First-principles data

Within r²SCAN+rVV10, Tl3TbBi2S6 (thallium terbium bismuth sulfide) (space group C2/m, no. 12) is found to have an E(VB) − E(VB−1) of 0.65 eV.
Ca4SiP4 (space group P4_2/nmc, no. 137) was studied in DFT-r2SCAN, where its E(VB) − E(VB−1) equals 0.00 eV.